DFT results

Zr2GeSiO8 (Pmmm, no. 47); MACE-MPA-0 (machine-learned potential); E_f: -2.69 eV/atom
Y2GaAl3N6 (Cm, no. 8); MACE-MPA-0 (machine-learned potential); Voigt–Reuss–Hill shear modulus: 57.60 GPa; isotropic Young's modulus in the Voigt–Reuss–Hill (VRH) scheme: 152.6 GPa; νH: 0.324; isotropic aggregate VP: 7.131 km s⁻¹; polycrystalline transverse sound velocity: 3.636 km s⁻¹; Debye characteristic temperature from elastic data: 514.5 K
ordered Ge0.125Si0.875 (P-4m2, no. 115), -1% (001) biaxial strain; GW (G₀W₀@PBE); computed lowest direct bandgap: 1.210 eV
Mg2Pt (P6_222, no. 180), +2% (10-10) biaxial strain; GGA-PBEsol; DOS within ~0.4 eV of EF: 0.361 states/eV per atom; strain energy: 7.043 meV per atom; average in-plane stress (tensile positive): 2.994 GPa
YScGaN3 (P3m1, no. 156); GW (G₀W₀@PBE); computed lowest direct bandgap: 2.590 eV
Sn6C5Ge (P3m1, no. 156); rev-vdW-DF2; E_f: 0.76 eV/atom
Sr3Ni6P2Sb4 (Immm); GGA-PBE; E_f: -0.62 eV/atom
ZrSi2O6 (C222, no. 21), uniaxial [010] strain of -2%; GGA-PBEsol; computed lowest direct bandgap: 5.266 eV
Zn2SSe (P3m1); HSE06@PBE; computed energy band gap: 2.42 eV
SC16 GaAs (Pa-3, no. 205), at 4 GPa; GGA-PBEsol (remark: doubtful); lowest optical-branch frequency at the BZ center (negative for an imaginary mode): 64.11 1/cm
Co2AuCu3Sn6 (P312, no. 149), uniaxial [11-20] strain of +3.6%; GGA-PBE; DOS within ~0.4 eV of EF: 0.528 states/eV per atom
AsGa2Al5N8 (P-42m, no. 111); PET-MAD-S 1.6 (machine-learned potential); lowest optical-branch frequency at the BZ center (negative for an imaginary mode): -197.2 1/cm